Calculated properties

Co(0001) (clean surface), ordered monolayer of the alkyne C12H5F17 (R-C≡CH → RCC* + ½ H2, R = 1H,1H,2H,2H-perfluorodecyl), surface density 3.81 molecules per nm², 2 in each cell by rev-vdW-DF2 (remark: not checked against measurements; uncertain by about 0.2 μB) → change in spin moment of the ferromagnetic slab upon adsorption -1.7 μB per molecule